With GGA-PBEsol, we obtain for a film, in (0001) orientation, of CoRu4 (about 11 Å thick ({111} on the underlying cubic axes), with Fe for the outermost Ru) a density of states within about 0.2 eV of the Fermi level of 1.675 states/eV per atom, a spin polarisation near the Fermi level of -29.04 % and a largest spin moment on one atom of 2.537 μB.
Calculations on a neutral Ag vacancy in AgZn4 (C2/m) (30-atom cell, Zn-rich) with r²SCAN yield a defect formation energy of 0.4 eV.
Calculations on tetragonal GaZn4Pt5 (P4/mmm) with PET-MAD-S 1.6 (machine-learned potential) (remark: without LO-TO splitting) yield a top optical phonon of 220 cm-1.
Calculations on a 2D form of orthorhombic CuGeO3 (Pmma) (2 layers) with LDA+U (remark: not the ground state) yield an electron affinity of 6.3 eV.
With r2SCAN+D4, we obtain for a neutral Hg-on-Ag antisite (site 1 of 2) in Ag2HgI4 (I-4) (35-atom cell) a net spin moment of the cell of 0.999 μB and a largest spin moment on one atom of 0.336 μB.
With PBEsol+DMFT, we obtain for tetragonal Nb2Ba3O7 (I4/mmm) a largest lasting moment of a d shell in the paramagnet of 0.209 μB and a largest instantaneous moment of a d shell of 1.486 μB.
Calculations on a (010) film of La3RuSn (about 7 Å thick (on the ordered crystal's own axes)) with HSE yield a work function of 2.2 eV.
With LDA, we obtain for the (0001) surface of Ni2Sn3 (P63/mmc) (18.5 Å film) a work function of 4.2 eV.
Calculations on a (110)-oriented tetragonal B2PAs surface (I-42d) (11.5 Å film) with r²SCAN yield a calculated smallest direct gap of 1.194 eV.
With GGA-PBEsol, we obtain for tetragonal Ca2AsH (P4/nmm) an elastic constant C33 of 142.5 GPa, an elastic constant C44 of 31.33 GPa, a Poisson's ratio (Hill average) of 0.201, a longitudinal speed of sound in a polycrystal of 5.522 km/s, a transverse speed of sound in a polycrystal of 3.378 km/s and an elastic Debye temperature of 413.8 K.
Calculations on monoclinic AgScCa2Te4 (P2/m) with GGA-PBEsol yield a bulk modulus of 50 GPa.
Calculations on the point defect Bi_Tl in monoclinic TlTe (C2/c) (1 in 16) with LDA yield a density of states within about 0.4 eV of the Fermi level of 0.210 states/eV per atom.
Calculations on cubic NiIrTiSc (F-43m) with LDA yield a density of states within about 0.2 eV of the Fermi level of 0.894 states/eV per atom and a mean Fermi velocity of 3.329 10⁵ m/s.
With HSE, we obtain for the point defect P_O (next to 1 O) in monoclinic LuO2 (C2/m) (1 in 16) a lattice constant a of 6.851 Å, a lattice constant b of 3.598 Å, a lattice constant c of 6.262 Å, a mean distance from the doped site to its nearest neighbour of 1.602 Å and a change in volume per atom of 4.840 %.
Calculations on the point defect Li_Pb in α-PbO2 (Pbcn) (1 in 8) with r²SCAN yield a calculated gap between filled and empty levels of 0.000 eV.
Calculations on a sheet of Nb2WS5Se (Cm) (1 layer) with OFR2 yield a calculated band gap of 0.0 eV.
With r²SCAN, we obtain for tetragonal PdHf4 (I4/mmm) a lattice constant a of 3.201 Å, a lattice constant c of 20.05 Å, a density of 13.26 g/cm³, a mean distance to the nearest neighbour of 2.955 Å and a shortest distance between two atoms of 2.871 Å.
With optB88-vdW, we obtain for the point defect Zn_Al in orthorhombic AlCu4Ti3 (Pmm2) (1 in 4) a density of states within about 0.4 eV of the Fermi level of 0.713 states/eV per atom.
Calculations on ZrTi3Pt4Pd8 (I4/mmm) with WC (remark: doubtful: it includes the strain energy of another functional's geometry) yield an energy of mixing from ZrPtPd2 and TiPtPd2 in the P4/mmm structure of 4.082 meV/atom.
Calculations on orthorhombic NbInO4 (Pnc2) with GGA-PBEsol yield a calculated widest gap near the Fermi level of 3.300 eV and a calculated gap between filled and empty levels of 3.300 eV.
With optB86b-vdW, we obtain for a (10-10)-oriented hexagonal Cu2V surface (P6/mmm) (14.3 Å film) a work function of 5.2 eV.
Calculations on the point defect Nb_Pt (site 4 of 5) in trigonal ordered PtS0.8Se1.2 (P3m1) (5% Nb) with r2SCAN+D3(BJ) yield a lattice constant a of 3.650 Å, a lattice constant c of 26.36 Å, a mean distance from the doped site to its 6 nearest neighbours of 2.546 Å and a change in volume per atom of 1.500 %.
With GW (G₀W₀@HSE06), we obtain for Cl substituting for O (2-fold site) in K3YV2O8 (P-3m1) (4.17% Cl) a calculated gap between filled and empty levels of 4.037 eV.
With r²SCAN, we obtain for a neutral Au vacancy (next to 8 Ag and 4 Au) in Au5Ag4In2 (Pbam) (44-atom cell) a density of states within about 0.4 eV of the Fermi level of 0.280 states/eV per atom.
With PET-OMat-S (machine-learned potential), we obtain for a 2D form of monoclinic TaHf2S3Te3 (Cm) (1 layer) (remark: doubtful: it includes the strain energy of another functional's geometry) an energy of formation of -1.0 eV/atom.
Calculations on ScBi4SbTe9 (Cm) with r2SCAN+rVV10 (remark: doubtful: it includes the strain energy of another functional's geometry) yield an energy of formation of -0.4 eV/atom.
With HSE, we obtain for a (100)-oriented tetragonal Pt3YAs surface (I4mm) (6.0 Å film) a calculated band gap of 0.0 eV.
Calculations on Er substituting for Ru in RuO2 (P42/mnm) (1 in 8) with r2SCAN-L (remark: doubtful: the cells may be in different spin or electronic states, so their differences needn't come from the stated change) yield a density of states within about 0.4 eV of the Fermi level of 0.536 states/eV per atom, a spin polarisation near the Fermi level of -9.95 % and a net spin moment of the cell of 1.535 μB.
Calculations on a (110) film of YbIr (about 12 Å thick, with Co for the outermost Ir) with GGA-PBEsol (remark: doubtful) yield a density of states within about 0.2 eV of the Fermi level of 0.956 states/eV per atom and a spin polarisation near the Fermi level of -52.40 %.
With r²SCAN, we obtain for the point defect Pb_Sn in trigonal SnPt3Sc2 (P-3m1) (1 in 6) a density of states within about 0.4 eV of the Fermi level of 0.456 states/eV per atom.
With r2SCAN+rVV10, we obtain for the point defect In_Al (next to 4 Al and 12 Fe) in trigonal Al3Fe8Sc (P3m1) (1 in 9) a density of states within about 0.4 eV of the Fermi level of 0.661 states/eV per atom, a spin polarisation near the Fermi level of -30.75 %, a net spin moment of the cell of 54.7 μB and a largest spin moment on one atom of 2.569 μB.
With PET-OMat-S+D3(BJ) (machine-learned potential), we obtain for monoclinic Ga2Al3N3As2 (C2) a shear modulus (Hill average) of 71.96 GPa, a Young's modulus (Hill average) of 179.7 GPa, a highest zone-centre vibration of the computed cell of 639.4 cm⁻¹, an energy of mixing from Ga5N3As2 and Al5N3As2 in the C2 structure of 36.60 meV/atom, a Poisson's ratio (Hill average) of 0.248 and a Vickers hardness (empirical estimate) of 10.87 GPa.